Computed values

formula & space group & theory & lowest optical phonon at the zone centre (negative if imaginary) [cm⁻¹] \\
\hline
Hf3TiS2Se6 & No. 156 & MACE-MPA-0+D3(BJ) (machine-learned potential) & 13.37 \\